Task: estimate the r2SCAN result for the (1-10) surface of BaBi6O4(PO4)4 (P-1, No. 2) (outermost layer Bi, subsurface O).
Answer: outer atoms move out from slab middle (Bi) -0.32 Å

Task: estimate the r2SCAN result for the (001) surface of ErNiGa (Pnma) (ending in Er over Ni).
Answer: outer atoms move out from slab middle (Er) -0.18 Å

Q: What does r2SCAN give for the (0001) surface of BaPd5 (P6/mmm, No. 191) (outermost layer a half layer of BaPd2, subsurface 3 Pd)?
A: The outer atoms move out from slab middle (Ba) is -0.33 Å and the outer atoms move out from slab middle (Pd) is -0.11 Å.

Q: What does r2SCAN give for the (001) surface of YRhIr (Imma, No. 74) (outermost layer a half layer of Rh, subsurface Y)?
A: The outer atoms move out from slab middle (Rh) is -0.17 Å.

Task: estimate the r2SCAN result for the (010) surface of Mg2SnGeN4 (Pmn2_1, No. 31) (outermost layer Mg2N2, subsurface SnGeN).
Answer: outer atoms move out from slab middle (N) -0.02 Å and outer atoms move out from slab middle (Mg) -0.20 Å

Q: What does r2SCAN+rVV10 give for the (001) surface of Ga2GeTe (I-42d, No. 122) (outermost layer a half layer of Ga, subsurface GeTe)?
A: The outer atoms move out from slab middle (Ga) is -1.24 Å.

Q: What does r2SCAN give for the (110) surface of Lu2Ta2O7 (Fd-3m, No. 227) (outermost layer a half layer of O, subsurface a half layer of LuTa, a half layer of O and LuTaO3)?
A: The outer atoms move out from slab middle (O) is -0.14 Å.

Task: estimate the r2SCAN result for the (101) surface of CsDyMo2O8 (P2/c, No. 13) (outermost layer O, subsurface O and 2 O).
Answer: outer atoms move out from slab middle (O) 0.41 Å

Q: What does r2SCAN give for the (101) surface of AgMg2GaS4 (I-42m, No. 121) (outermost layer a half layer of Ag, subsurface S)?
A: The outer atoms move out from slab middle (Ag) is -0.89 Å.

Task: estimate the r2SCAN result for the (110) surface of YAu (Cmcm, No. 63) (outermost layer Au, subsurface Y).
Answer: outer atoms move out from slab middle (Au) -0.17 Å

Q: What does r2SCAN give for the (10-1) surface of vanadium(III) sulfide (V2S3) (P2_1/m, No. 11) (outermost layer S, subsurface S and V)?
A: The outer atoms move out from slab middle (S) is -0.01 Å.

Task: estimate the r2SCAN result for the (100) surface of Ba3ZnAl4 (Pmmn, No. 59) (outermost layer Al, subsurface Ba3ZnAl2).
Answer: outer atoms move out from slab middle (Al) -0.34 Å

Q: What does r2SCAN give for the (100) surface of TaPt2 (Cmcm, No. 63) (outermost layer Pt, subsurface Ta)?
A: The outer atoms move out from slab middle (Pt) is -0.05 Å.

Q: What does r2SCAN+rVV10 give for the (001) surface of C9H7AgBF4N7 (P2_1/m, No. 11) (outermost layer 2 F, subsurface B)?
A: The outer atoms move out from slab middle (F) is -0.28 Å.

Task: estimate the r2SCAN result for the (101) surface of MgAlF5 (Immm, No. 71) (outermost layer a half layer of AlF2, subsurface F).
Answer: outer atoms move out from slab middle (Al) -0.29 Å

Q: What does r2SCAN+rVV10 give for the (010) surface of Sr5In2P6 (Pbam, No. 55) (outermost layer a half layer of Sr, subsurface Sr and P)?
A: The outer atoms move out from slab middle (Sr) is -0.32 Å.